crystal, space group, case, functional, average displacement of first-nearest-neighbor atoms away from the defect site [Å], maximum displacement of a host atom from its unrelaxed position [Å]
Hf₄TiS₄Se₆, P3m1, "neutral hafnium-site vacancy (site 4 of 4), 45-atom supercell", r2SCAN+D3(BJ), 0.421, 0.860
Si₄Ge₃Sn, Cmm2, "neutral germanium-site vacancy (next to 1 Ge, 2 Si and 1 Sn), 32-atom supercell", r2SCAN, -0.381, 1.228
ZrRh3Zn2, P-3m1, "neutral Zn-on-Zr antisite, 36-atom cell", r2SCAN, -0.035, 0.103
titanium cobalt nickel silicide TiCo₂NiSi₅, P3m1, "neutral nickel-site vacancy, 36-atom supercell", r2SCAN, -0.035, 0.224
Hf-Pd-Ag compound Hf₂Pd₃Ag, P4mm, "neutral hafnium on the palladium site (next to 1 Ag, 5 Hf and 4 Pd), 24-atom supercell", r2SCAN, 0.051, 0.271
Ti-Mo compound TiMo₇, P2/m, "neutral molybdenum-site vacancy (site 1 of 4), 32-atom supercell", r2SCAN, -0.027, 0.095
VCoPt14, P4/mmm, "neutral Co-on-Pt antisite (site 1 of 5), 32-atom cell", r2SCAN, -0.033, 0.035
copper indium chloride CuInCl₄, I4̄, "neutral copper-site vacancy, 30-atom supercell", r2SCAN, 0.040, 0.165
barium nickel germanide BaNi₃Ge₂, P6₃/mmc, "neutral nickel-site vacancy (12-fold site), 36-atom supercell", r2SCAN, -0.011, 0.205
In₃N₂As, Cm, "neutral indium-site vacancy (site 4 of 6), 36-atom supercell", r2SCAN, 0.325, 0.375
beryllium cadmium selenide BeCdSe₂, I4̄2d, "neutral beryllium-site vacancy, 32-atom supercell", r2SCAN, 0.018, 0.080
Cs₄Cu₂SbBi, Amm2, "neutral antimony on the bismuth site, 32-atom supercell", r2SCAN, -0.077, 0.080